| Formula | Symmetry | System | Functional | Electrical resistivity at 300 K [uOhm cm] | experiment |
|---|---|---|---|---|---|
| hexagonal PtRu3 | P-6m2, no. 187 | at the lattice parameters of Ru3Cu | GGA-PBEsol | 8.7 | - |
| fcc Ca | Fm-3m, no. 225 | (111) biaxial strain, ε_∥ = +2%, ε_⊥ = 0 | GGA-PBEsol | 8.5 | unstrained Ca (Fm-3m): resistivity 3.4 μΩ cm |
| hcp Mg | P6_3/mmc, no. 194 | - | GGA-PBEsol | 3.8 | resistivity 4.4 μΩ cm (293 K) |
| W | - | - | GGA-PBEsol | 5.2 | resistivity 5.5 μΩ cm (293 K) |